Computed values

formula & symmetry & case & theory & cell volume per atom [Å³/atom] \\
\hline
monoclinic PdPtCoFe9 & Pm, #6 & +0.8% uniaxial strain along [001] & PBEsol & 12.0 \\